{"compound": "cinnabar CdTe", "system": "-1.2% biaxial strain in the (10-10) plane", "method": "Stillinger-Weber (force field)", "energy relative to the unstrained cell [meV/atom]": 1.010, "mean in-plane stress, positive in tension [GPa]": -0.419}
{"compound": "MgZnO2", "space_group": "I41/amd", "system": "-2.4% uniaxial strain along [001], other dimensions held", "method": "WC", "energy relative to the unstrained cell [meV/atom]": 4.985, "uniaxial stress, positive in tension [GPa]": -7.731}
{"compound": "SnAl2Se", "space_group": "I-42d, #122", "system": "+3% biaxial strain in the (110) plane, other dimensions held", "method": "TM", "energy relative to the unstrained cell [meV/atom]": 16.33, "mean in-plane stress, positive in tension [GPa]": 3.348}
{"compound": "MgSnSe2", "space_group": "P6_3mc, #186", "system": "-0.8% uniaxial strain along [1-100]", "method": "r2SCAN+rVV10", "energy relative to the unstrained cell [meV/atom]": 0.176, "uniaxial stress, positive in tension [GPa]": -0.256}
{"compound": "CaAlGa3O7", "space_group": "P1", "system": "+1% uniaxial strain along [010]", "method": "DFT-PBEsol", "energy relative to the unstrained cell [meV/atom]": 0.320, "uniaxial stress, positive in tension [GPa]": 0.870}
{"compound": "ZnBaO2", "space_group": "P3_121, #152", "system": "-2.4% uniaxial strain along [0001]", "method": "MACE-MPA-0+D3(BJ) (machine-learned potential)", "energy relative to the unstrained cell [meV/atom]": 2.577, "uniaxial stress, positive in tension [GPa]": -2.014}
{"compound": "orthorhombic GaLaO3", "system": "+4.5% shear strain between [001] and [010]", "method": "r2SCAN+D4", "energy relative to the unstrained cell [meV/atom]": 7.876, "shear stress [GPa]": 4.766}
{"compound": "cubic Na3Sb", "space_group": "Fm-3m, #225", "system": "+0.75% biaxial strain in the (001) plane", "method": "PET-MAD-S 1.6 (machine-learned potential)", "energy relative to the unstrained cell [meV/atom]": 0.093, "mean in-plane stress, positive in tension [GPa]": 0.094}
{"compound": "GeSi3", "space_group": "P2/m, #10", "system": "-0.5% biaxial strain in the (010) plane", "method": "optB88-vdW", "energy relative to the unstrained cell [meV/atom]": 0.645, "mean in-plane stress, positive in tension [GPa]": -0.979}
{"compound": "cassiterite (SnO2)", "system": "+1.6% uniaxial strain along [110]", "method": "LAK", "energy relative to the unstrained cell [meV/atom]": 3.191, "uniaxial stress, positive in tension [GPa]": 5.513}
{"compound": "Al2CO", "space_group": "P-4m2", "system": "+1.5% biaxial strain in the (001) plane", "method": "MACE-MPA-0 (machine-learned potential)", "energy relative to the unstrained cell [meV/atom]": 4.665, "mean in-plane stress, positive in tension [GPa]": 4.357}
{"compound": "Sc4Se3SCl4", "space_group": "Fmm2, #42", "system": "+1% biaxial strain in the (001) plane", "method": "rVV10", "energy relative to the unstrained cell [meV/atom]": 1.863, "mean in-plane stress, positive in tension [GPa]": 1.196}
{"compound": "BeTe", "space_group": "F-43m", "system": "+1% uniaxial strain along [001], other dimensions held", "method": "vdW-DF3-opt2", "energy relative to the unstrained cell [meV/atom]": 0.317, "uniaxial stress, positive in tension [GPa]": 1.000}
{"compound": "theta-Al2O3", "system": "-1% uniaxial strain along [010]", "method": "DFT-PBEsol", "energy relative to the unstrained cell [meV/atom]": 1.030, "uniaxial stress, positive in tension [GPa]": -3.528}
{"compound": "YLaO3", "space_group": "P3m1, #156", "system": "-1.5% biaxial strain in the (0001) plane", "method": "DFT-r2SCAN", "energy relative to the unstrained cell [meV/atom]": 5.957, "mean in-plane stress, positive in tension [GPa]": -4.170}
{"compound": "CuHfSc2", "space_group": "P4/mmm, #123", "system": "+0.5% uniaxial strain along [001]", "method": "MACE-MPA-0 (machine-learned potential)", "energy relative to the unstrained cell [meV/atom]": 0.097, "uniaxial stress, positive in tension [GPa]": 0.310}
{"compound": "Hg2Cd4S4TeSe", "space_group": "P1, #1", "system": "+1.5% biaxial strain in the (001) plane", "method": "MACE-MPA-0 (machine-learned potential)", "energy relative to the unstrained cell [meV/atom]": 2.712, "mean in-plane stress, positive in tension [GPa]": 1.010}